First-principles data

When V_Si near the interface of SiO2 on the polar faces of 4H-SiC (3.8 Å deep in 4H-SiC from interface 2, SiO2 on the (000-1) C face, 4-fold C-coordinated site) is calculated with TASK (remark: one site in one model; a metastable level in HSE06; the defect moves or rebonds away from this site; the same calculation in HSE06 missed its lab check), the (+1/-1) charge transition level above the VBM of 4H-SiC is 1.45 eV.